Computed values

TASK run on N_O near the a-SiO2/a-InGaZnO4 interface, 1.3 Å into the amorphous InGaZnO4 from interface 1 (remark: one site in one model; the glass itself may hold the carrier; includes a wider rearrangement of the stack; a lower state of another sort isn't counted; an unsure charge correction; its depth differs with its charge; the same calculation in HSE06 missed its lab check) finished: (+5/+3) charge transition level above the VBM of amorphous InGaZnO4 = 0.93 eV
TASK run on O_i point defect near the interface of a-Al2O3 on a-InGaZnO4, 4.1 Å into the amorphous InGaZnO4 from interface 2, bonded to 1 Ga + 1 O + 1 Zn at charge 0, bonded to 1 Al + 2 In + 1 Zn at charge -2 (remark: one site in one model; a metastable level in HSE06; includes a wider rearrangement of the stack; not converged with the cell's size; its depth differs with its charge; the same calculation in HSE06 missed its lab check) finished: (-1/-2) charge transition level above the VBM of amorphous InGaZnO4 = 0.38 eV